Cs3Na3P2 in R-3m by PBEsol (remark: doubtful) -> mean electronic relative permittivity 7.717, long-wavelength refractive index (mean over directions) 2.778
Au2ScHgSi2 in No. 187 by PET-OMAD-S (machine-learned potential) (remark: without LO-TO splitting) -> top optical phonon 323 cm⁻¹
Si2CGe in No. 186, -2.25% equibiaxial strain in (0001), other strain components zero by HSE06 -> density of states within about 0.2 eV of the Fermi level 0.147 states/eV per atom
BiNaSe2 in No. 160 by PBEsol (remark: doubtful; without LO-TO splitting) -> top optical phonon 175 cm⁻¹
PtRuLa2Si6 in No. 38 by PBEsol -> bulk modulus 127 GPa
Pd8Te in No. 139, +2% uniaxial deformation along [001], cell otherwise fixed by PBEsol (remark: without LO-TO splitting) -> top optical phonon 185 cm⁻¹
PtRh2YB in No. 123 by r²SCAN -> energy of formation -0.9 eV per atom
Au3Hf2Mg in No. 123, at p = 2.5 GPa by r²SCAN -> lowest optical phonon at the zone centre (negative if imaginary) 53.49 cm⁻¹